Calculated properties

MgZnAgF₅ in No. 36 | DFT (LDA) | ΔE_mix vs. Cmcm Mg₂AgF₅ and Cmcm Zn₂AgF₅: 0.017 meV/atom